First-principles data

orthorhombic lanthanum rhodium germanide (LaRhGe) (space group Pnma) by a learned potential, on a structure that the potential relaxed and DFT didn't → mean atomic volume of the structure optimised with a machine-learned potential and not with DFT 20.36 A^3/atom, formation energy from a machine-learning potential on its own relaxed structure without DFT relaxation -0.902 eV per atom, energy relative to competing phases from a machine-learning potential, on a geometry optimized with the potential but not with DFT 30 meV/atom